Crystal, Space group, Method, Result
FrF5, No. 15, r2SCAN + spin-orbit coupling, energy separation of the spin-split valence bands 0.00 meV; coefficient α of the SOC-induced valence-band spin splitting 0.00 eV Å; spin-orbit-induced spin splitting in the conduction band 0.00 meV; conduction band spin splitting parameter α_c 0.00 eV Å
YScO2S, No. 11, r2SCAN + spin-orbit coupling, energy separation of the spin-split valence bands 0.00 meV; coefficient α of the SOC-induced valence-band spin splitting 0.00 eV Å; spin-orbit-induced spin splitting in the conduction band 0.00 meV; conduction band spin splitting parameter α_c 0.00 eV Å
Cs2Mg2InCl7, No. 139, r2SCAN + spin-orbit coupling, energy separation of the spin-split valence bands 0.00 meV; coefficient α of the SOC-induced valence-band spin splitting 0.00 eV Å; spin-orbit-induced spin splitting in the conduction band 0.00 meV; conduction band spin splitting parameter α_c 0.00 eV Å
KSbSeS, C2, r2SCAN + spin-orbit coupling, energy separation of the spin-split valence bands 4 meV; coefficient α of the SOC-induced valence-band spin splitting 0.09 eV Å; spin-orbit-induced spin splitting in the conduction band 10 meV
C6H4BrClO, No. 14, r2SCAN + spin-orbit coupling, energy separation of the spin-split valence bands 0.00 meV; coefficient α of the SOC-induced valence-band spin splitting 0.00 eV Å; spin-orbit-induced spin splitting in the conduction band 0.00 meV; conduction band spin splitting parameter α_c 0.00 eV Å
LiAgS, Cmme, r2SCAN + spin-orbit coupling, energy separation of the spin-split valence bands 0.00 meV; coefficient α of the SOC-induced valence-band spin splitting 0.00 eV Å; spin-orbit-induced spin splitting in the conduction band 0.00 meV; conduction band spin splitting parameter α_c 0.00 eV Å
bismuthyl nitrate (BiO(NO3)), No. 54, r2SCAN + spin-orbit coupling, energy separation of the spin-split valence bands 0.00 meV; coefficient α of the SOC-induced valence-band spin splitting 0.00 eV Å; spin-orbit-induced spin splitting in the conduction band 0.00 meV; conduction band spin splitting parameter α_c 0.00 eV Å
NaLiAs2S4, P1, r2SCAN + spin-orbit coupling, energy separation of the spin-split valence bands 19 meV; spin-orbit-induced spin splitting in the conduction band 8 meV
K2PtCl6, I4/m, r2SCAN + spin-orbit coupling, energy separation of the spin-split valence bands 0.00 meV; coefficient α of the SOC-induced valence-band spin splitting 0.00 eV Å; spin-orbit-induced spin splitting in the conduction band 0.00 meV; conduction band spin splitting parameter α_c 0.00 eV Å
SrPd2S4, No. 11, r2SCAN + spin-orbit coupling, energy separation of the spin-split valence bands 0.00 meV; coefficient α of the SOC-induced valence-band spin splitting 0.00 eV Å; spin-orbit-induced spin splitting in the conduction band 0.00 meV; conduction band spin splitting parameter α_c 0.00 eV Å
C15H13BrO5S, P-1, r2SCAN + spin-orbit coupling, energy separation of the spin-split valence bands 0.00 meV; coefficient α of the SOC-induced valence-band spin splitting 0.00 eV Å; spin-orbit-induced spin splitting in the conduction band 0.00 meV; conduction band spin splitting parameter α_c 0.00 eV Å
C4H8N10O6, No. 14, r2SCAN + spin-orbit coupling, energy separation of the spin-split valence bands 0.00 meV; coefficient α of the SOC-induced valence-band spin splitting 0.00 eV Å; spin-orbit-induced spin splitting in the conduction band 0.00 meV; conduction band spin splitting parameter α_c 0.00 eV Å
C26H20N2O2S4, No. 2, r2SCAN + spin-orbit coupling, energy separation of the spin-split valence bands 0.00 meV; coefficient α of the SOC-induced valence-band spin splitting 0.00 eV Å; spin-orbit-induced spin splitting in the conduction band 0.00 meV; conduction band spin splitting parameter α_c 0.00 eV Å
C13H18BrClO3, No. 4, r2SCAN + spin-orbit coupling, energy separation of the spin-split valence bands 0.00 meV; spin-orbit-induced spin splitting in the conduction band 1 meV
Ba2SiAs2, P21/c, r2SCAN + spin-orbit coupling, energy separation of the spin-split valence bands 0.00 meV; coefficient α of the SOC-induced valence-band spin splitting 0.00 eV Å; spin-orbit-induced spin splitting in the conduction band 0.00 meV; conduction band spin splitting parameter α_c 0.00 eV Å
Sr4NpN5, No. 79, r2SCAN + spin-orbit coupling, energy separation of the spin-split valence bands 2 meV; coefficient α of the SOC-induced valence-band spin splitting 0.07 eV Å; spin-orbit-induced spin splitting in the conduction band 12 meV